First-principles data

DFT (PBEsol) predicts that Ru4IrCu3Al8 (#38) has a volume per atom of 13.1 Å^3/atom.